Computed values

Calculations on gaseous NbI4⁻ (triplet, anion of: niobium tetraiodide) with r2SCAN-D4//ωB97X-D3(BJ) (remark: the singlet is spin-contaminated, so the true gap is probably about twice this) yield a ΔE_elec(singlet − triplet) of 0.42 eV.

With ωB97M-V/SMD//B3LYP-D4, we obtain for the aqueous cleavage of the Si-O bond of Si(CH3)3-OSiH3 (a cluster model of a low-k organosilicate) by two HF (3 further explicit waters, etchant at 1 mol/L, its parts already together, direct path with no adduct) (remark: this method missed its lab check) a ΔG‡ component at 25 °C from the electronic energy in vacuum of 57.9 kJ mol⁻¹, a continuum solvation contribution to ΔG‡ at 25 °C of -28.5 kJ mol⁻¹, a zero-point vibrational energy (ZPVE) contribution to the Gibbs energy of activation at 25 °C of 3.1 kJ mol⁻¹, a thermal correction to ΔH‡ at 25 °C (ZPE not included) of -1.0 kJ mol⁻¹ and an entropic contribution (−TΔS‡) to the Gibbs free energy of activation at 25 °C of 56.9 kJ mol⁻¹.

Calculations on a free-standing (101) film of 6 cation layers cut from rutile (P42/mnm) GeO2 (2×1 cell, with 1 H2O taken up on each face per 46 Å² cell) with r2SCAN+rVV10 (remark: this method missed its lab check) yield a γ_surf (mean of both faces, relative to the crystal and free H2O at 0 K) of 1.45 J/m2 and a binding energy per adsorbed H₂O relative to the pristine film (negative for favorable binding) of -1.789 eV.

With r2SCAN+rVV10, we obtain for the reaction O-H* + SnCl4 → O-SnCl3* + HCl (first ligand exchange) on hydroxylated β-Ga₂O₃ substrate, (010) face, OH site density 5.8 nm^-2 (terminal) and 5.8 nm^-2 (bridging) (surface supercell of 1.37 nm²) (remark: the saddle covers only part of the step) a zero-point vibrational contribution to the activation energy out of the adsorbed precursor state of -0.07 eV and a ΔE_ZPE of the TS with respect to the separated reactants of -0.03 eV.

With transition-state theory on rev-vdW-DF2//r2SCAN+rVV10 (no better than guessing on published processes), we obtain for the initial uptake of dicarbonyl(cyclopentadienyl)cobalt after the inhibitor aniline (100 Pa; a layer with a one-molecule gap in each cell wherever it stays) on bare Ru(0001) versus methylated amorphous SiO₂ (SiOCH model) with 2.8 Si-CH₃ per nm² and 1.4 OH per nm² (precursor pressure at the surface 10 Pa) (remark: this method missed its lab check on sticking probabilities; first steps on ideal surfaces, not a film's selectivity; one patch of a glass that a learned potential made; the slab may have a lower form; this approach missed its lab check on selectivity; uptake on Ru(0001) may be too high; uptake on SiOCH is rough) a decadic logarithm of the uptake rate ratio r(Ru(0001))/r(SiOCH) at 150 °C of 18.3, a decadic logarithm of the uptake rate ratio r(Ru(0001))/r(SiOCH) at 250 °C of 15.6 and a decadic logarithm of the uptake rate ratio r(Ru(0001))/r(SiOCH) at 350 °C of 13.8.

Calculations on substitutional Si on the Zr sublattice paired with a single Zr vacancy in Zr₂Si (dizirconium silicide) (I4/mcm) with r2SCAN + transition-state theory with r2SCAN vibrations (remark: this method missed its lab check on diffusion in compounds; its lowest form is Si vacancy plus 2 × Si on Zr's site; a lower path may exist; uses lower magnetic states in which it wasn't relaxed) yield a log10(D_defect,c / cm² s⁻¹) at 300 °C of -16.5.

With DFT (r2SCAN), we obtain for nitrogen incorporated in place of oxygen in an amorphous oxide of In, Ga and Zn in the atomic ratio 2:1:1 (avg. over sites) (remark: a learned potential made the glass; not checked against measurements, and a related check on crystals missed; the RPA puts such levels lower in energy) a (+/-) level's depth below the conduction band minimum of 0.59 eV.

With ωB97M-V//PBE0-D3(BJ), we obtain for gaseous ReF4 a quartet-to-broken-symmetry-doublet energy difference of 22.4 kJ mol⁻¹.

With PBEsol ΔSCF on r2SCAN+rVV10 geometries, we obtain for an N atom (bonded to 2 C and Y; one of 6 alike) of gaseous tris(N,N'-diisopropylformamidinato)yttrium (Y(iPr-fmd)3) (isolated molecule) (remark: its lab check passed, but lacked some of these elements) a N 1s core ionization energy (vacuum-level reference, calibrated using one measured peak) of 402.89 eV and a N 1s chemical shift referenced to the nitrogen atom bonded to 3 H in the free NH₃ molecule of -2.63 eV.

Calculations on Hg on Ga's site in InGaZnO4 (P2/m) (with its cations ordered, net spin 0 μB at charge +1 and 1 μB at charge 0) with DFT (r2SCAN) (remark: one charge would lose its carrier to a band; this method missed its lab check) yield a (+/0) level relative to the valence band maximum of -0.13 eV and a (+/0) level's depth below the conduction band minimum of 1.92 eV.

With r2SCAN+rVV10 + harmonic transition-state theory on rescaled rev-vdW-DF2 geometries and vibrations, we obtain for inward diffusion of C at the Si-terminated PtSi(011) surface (axes b < a < c, 1.3 C atoms/nm², from its most stable site up to 2.37 Å deep to that 2.37 to 4.73 Å deep) (remark: not checked against measurements; a host atom moved far off its site) a log₁₀[k(200 °C)/s⁻¹] of 2.7, a log₁₀[k(300 °C)/s⁻¹] of 4.5 and a log₁₀[k(400 °C)/s⁻¹] of 5.8.

With DFT (r2SCAN), we obtain for an In atom (bonded to 5 O; 2.67 Å from the defect) at interstitial H (charge +1; as a hydroxyl; nearest metals Zn at 2.4 Å, Zn at 2.6 Å, In at 2.7 Å, In at 2.7 Å and In at 2.8 Å) in amorphous In-Ga-Zn oxide (In:Ga:Zn = 2:2:1) (remark: such values missed their lab check, which had only other elements; a learned potential made the glass) an indium-115 quadrupolar coupling C_Q of -193 MHz and an EFG asymmetry parameter η of 0.75.

Calculations on interstitial F in amorphous In-Ga-Zn-O with an In:Ga:Zn atomic ratio of 1:1:4 (site of a three-coordinate fluoride anion at charge -1, F bound to two Zn atoms at 2.06 and 2.48 Å and one In at 2.16 Å, Fermi energy at the conduction band edge, with respect to ½F₂) with HISS (remark: a learned potential made the glass; not checked against measurements; one site in one model) yield an E_form, charge state -1 of -4.03 eV.

With binary-encounter-Bethe (BEB) theory on Hartree-Fock orbitals with an ωB97M-V threshold, we obtain for gaseous SrO (name: strontium monoxide) (remark: not checked against measurements) a total electron-impact ionization cross section at 8 eV of 1.13 Å², a total electron-impact ionization cross section at 10 eV of 2.63 Å², a total electron-impact ionization cross section at 12 eV of 3.88 Å², a total electron-impact ionization cross section at 15 eV of 5.32 Å², a total electron-impact ionization cross section at 20 eV of 6.88 Å² and a total electron-impact ionization cross section at 30 eV of 8.42 Å².

Calculations on the gas-phase dissociation ZrCl3(NHMe) → ZrCl2(NHMe) + Cl with CCSD(T)//ωB97X-D3(BJ) (remark: not checked against measurements) yield a bond strength (BDE, 0 K) of 4.99 eV.

Calculations on the initial uptake of AsH3 with no inhibitor on bare Si(100), with buckled dimers (p(2×2)) versus methylated amorphous SiO2 (a model of SiOCH), with 2.8 Si-CH3 and 1.4 OH per nm² (precursor pressure at the surface 10 Pa) with transition-state theory on HSE06-D3(BJ)//r2SCAN+rVV10 (no better than guessing on published processes) (remark: r2SCAN+rVV10 missed its lab check on sticking probabilities; first steps on ideal surfaces, not a film's selectivity; one patch of a glass that a learned potential made; the limits are for a further step that takes 1 s or no time; the slab may have a lower form; this approach missed its lab check on selectivity) yield a lower bound on log10 of the ratio of the uptake rate on bare Si to that on SiOCH at 600 °C of 14.1 and an upper limit on the base-10 logarithm of the ratio of precursor uptake rates on bare silicon versus SiOCH at 600 °C of 16.4.

Calculations on V_Si in sinoite (disilicon dinitride oxide) (spin-1/2 center with charge +1 and roughly C1 symmetry) with PBEsol on HSE06 geometries (remark: the state is in doubt) yield a total spin population on the N atoms of 0.33 electrons, a total spin population on the O atoms of 0.67 electrons and a total spin population on the Si atoms of -0.01 electrons.

With ωB97M-V//ωB97X-D3(BJ), we obtain for the V(O)H + H⁻ channel of DEA to gaseous V(O)H₂ (remark: not checked against measurements) a thermochemical reaction threshold ΔE(0 K) of 1.60 eV.

Calculations on NO/TiN(100), clean surface (non-dissociative adsorption, θ = 0.86 nm⁻²) with r2SCAN+rVV10 yield a shortest O-Ti bond length between adsorbate and surface of 1.95 angstrom, a shortest N-Ti bond length between adsorbate and surface of 1.82 angstrom and a largest adsorption-induced change in N-O bond length of 0.173 angstrom.

With hybrid DFT (HSE06), we obtain for the V_Ge–V_Si pair in zinc blende Si₀.₅Ge₀.₅ (F-43m) (ordered alloy, q = +1, S = 1/2, near-Cs symmetry) a total spin population on the Ge atoms of 0.35 electrons and a total spin population on the Si atoms of 0.65 electrons.

Calculations on C on Be's site in wurtzite BeO (P63mc) with DD-RSH-CAM (remark: a charge may not be stable; the host's gap may be too wide) yield a (2+/+) level relative to the valence band maximum of 6.51 eV, a (2+/+) level's depth below the conduction band minimum of 5.16 eV, a (+/0) level relative to the valence band maximum of 6.52 eV, a (+/0) level's depth below the conduction band minimum of 5.15 eV, a (0/-) level relative to the valence band maximum of 7.07 eV and a (0/-) level's depth below the conduction band minimum of 4.60 eV.

With PBEsol on HSE06 geometries, we obtain for Mo_Hf in baddeleyite-type hafnium(IV) oxide (charge 0, spin 1, about C1 symmetry, nucleus: Mo with 7 O at 2.01 to 2.19 Å, part of the defect and with the most spin) (remark: transition-metal guests' couplings missed their lab check; the orbital term is left out, and may be large) an isotropic ⁹⁵Mo hyperfine coupling a of 62.7 MHz and an axial ⁹⁵Mo hyperfine coupling b (A∥ = a + 2b) of -9.30 MHz.

Calculations on the Σ5 (310) symmetric tilt grain boundary about the [001] axis in L12 Al₃Sc, with S substituting for Sc (areal solute density 0.95 atoms/nm²) with DFT (r2SCAN) yield a minimum S-Al distance of 2.37 angstrom, a minimum S-Sc distance of 2.58 angstrom and a segregation-induced normal expansion of the grain boundary, relative to the undecorated boundary of 0.06 angstrom.

With DFT-LDA, we obtain for calcium and zirconium co-doped Al₀.₇₅Sc₀.₂₅N, rocksalt phase, at 2.08% and 2.08% of the cation sites, respectively (unstressed, disorder represented by a single Al₃₄Sc₁₂ZrCaN₄₈ quasirandom cell) (remark: the same calculation in r2SCAN+rVV10 missed its lab check) an energy relative to the wurtzite-type (B4) structure of 62.6 meV per formula unit.

Calculations on the reaction O-H* + Ru(C6H6)(chd) → O-Ru(C6H6)(chd·H)* (Ru(C6H6)(chd) = (benzene)(1,3-cyclohexadiene)ruthenium) on a-Ta₂O₅ with a surface OH coverage of 4.7 per nm² (supercell area of 1.27 nm²) with r2SCAN+rVV10 (remark: one patch of a glass that a learned potential made; the path runs on past a lower product; the slab has a lower form) yield a newly formed H-C bond length in the product of 1.09 angstrom and a newly formed Ru-O bond length in the product of 2.31 angstrom.

With DFT (r2SCAN), we obtain for the N-terminated rock-salt TaN(111) / bcc Mo(110) junction (written bottom/top, 5:6 surface unit cells matched, mismatch strain up to 0.7%, each crystal twisted by 19° from the previous one (close-packed rows)) (remark: an idealized interface) a net Bader charge on the lower TaN per unit interface area of -6.1 e/nm² and a net charge per unit area of the top Mo from Bader analysis of 6.1 e/nm².

Calculations on the reaction Si-H + HBr → Si-Br + H2 of one molecule with one Si-H bond in hydrogenated amorphous silicon carbonitride (SiCN:H) with 39% H (modelled as Si36N22C28H54) (at one 1.47 Å bond picked as typical, with the attacked Si bonded to 1 H and 3 N, and the leaving H to 1 Si) with PBE0-D3(BJ) on r2SCAN+rVV10 geometries (remark: the same calculation in r2SCAN+rVV10 missed its lab check on reaction energies; the glass is a bond-switching model) yield a final-state energy relative to the free reactant molecule and pristine glass (by-product in the gas phase, negative if exoergic) of -0.50 eV.

With r2SCAN+rVV10, we obtain for Me2O adsorbed on hydroxylated α-Al2O3(0001), with 15.3 bridging OH per nm² (coverage 0.73 per nm², intact) a shortest hydrogen bond donated by surface O-H groups, H···O distance of 1.84 angstrom and a largest adsorption-induced change in C-O bond length of 0.010 angstrom.

With hybrid DFT (HSE06), we obtain for wurtzite AlN with Ca on 25% of the cation sites and Ti on 25% of the cation sites (stress-free, one quasi-random Al24Ca12Ti12N48 cell, single domain) (remark: not checked against measurements) an elastic tensor component C11 of 251 GPa, an elastic tensor component C12 of 130 GPa, an elastic tensor component C13 of 114 GPa, an elastic tensor component C33 of 198 GPa and an elastic tensor component C44 of 80 GPa.

Calculations on the gas-phase insertion IrH(CO)4 + SiH2 → Ir(SiH3)(CO)4 with PBE0-D3(BJ) on a saddle from the learned potential OrbMol-v2 (remark: not checked against measurements; DFT didn't confirm this saddle) yield a saddle-point electronic energy on the singlet PES relative to the reactant asymptote of -22.0 kJ mol⁻¹.

With r2SCAN-D4//ωB97X-D3(BJ), we obtain for the gas-phase protolysis Ru(C2H5)Cp(CO)2 + HCl → RuCpCl(CO)2 + C2H6 (remark: the same calculation in ωB97M-V missed its lab check on transition metals' reaction enthalpies) an enthalpy change of the reaction at 298 K of -89.5 kJ mol⁻¹.

With ωB97X-D3(BJ), we obtain for gaseous InMe2(NMe3) (name: dimethyl(trimethylamine)indium) a Hirshfeld charge on In of 0.24 e, a Hirshfeld group charge of each methyl ligand of -0.23 e, a Hirshfeld charge on the trimethylamine ligand of 0.23 e, a Hirshfeld spin density on In of 0.71, a spin population (Hirshfeld) of each Me ligand of 0.11 and a Hirshfeld spin population on the trimethylamine ligand of 0.06.